{"formula": "bare Ru(0001)", "case": "surface Ru atom (bonded to 9 Ru, and to Ti of the adsorbate; level with the adsorbate-free surface's top heavy atom) beside intact adsorbed TiI4, coverage 0.99 per nm²", "xc": "RPBE ΔSCF on r²SCAN+rVV10 geometries", "remark": "its lab check passed, but had no case like this; partly dissociated, with a bond stretched by over 18%; at best metastable, as a reacted form is lower", "core-level Ru 3d5/2 binding energy (from the Fermi level, calibrated to one measured line) [eV]": 279.66, "core-level Ru 3d5/2 binding-energy shift (relative to the substrate's own line) [eV]": -0.34}